{"compound": "CuZn", "space_group": "Pm-3m", "system": "under (112)[-1-11] shear, all other stress components relaxed", "method": "r2SCAN", "shortest interatomic distance d(Cu–Cu) at the highest stress for pairs that were neighbours before straining [Å]": 2.86, "longest Cu–Cu bond length at peak stress (bonds as defined in the unstrained crystal) [Å]": 3.03, "shortest interatomic distance d(Zn–Zn) at the highest stress for pairs that were neighbours before straining [Å]": 2.86, "longest Zn–Zn bond length at peak stress (bonds as defined in the unstrained crystal) [Å]": 3.03, "shortest Cu–Zn bond length at peak stress among bonds present in the unstrained crystal [Å]": 2.53, "maximum Cu–Zn bond length at peak stress (bonds as defined in the unstrained crystal) [Å]": 2.53}